DFT results

| crystal | space group | functional | magnetic moment per atom [μB per atom] |
|---|---|---|---|
| BiCoSnO5 | C2/c | r2SCAN+U | 0.00 |
| Mn4AuGeN2 | P-6m2 | DFT (r2SCAN) | 0.00 |
| Zr2Ni3Ir3 | Pmmm | DFT (r2SCAN) | 0.21 |
| TlCuScBr6 | C2 | r2SCAN+U+rVV10 | 0.00 |